First-principles data

[r2SCAN meta-GGA] La3NiN3 in P4/mmm: volume = 17.6 Å³/atom
[r2SCAN meta-GGA] AlHfN in P4/nmm: volume = 13.3 Å³/atom
[DFT (PBEsol)] Al4NiMn3 in Fmmm: volume = 12.3 Å³/atom
[r2SCAN meta-GGA] ZrHfSiP in P-6m2: volume = 19.1 Å³/atom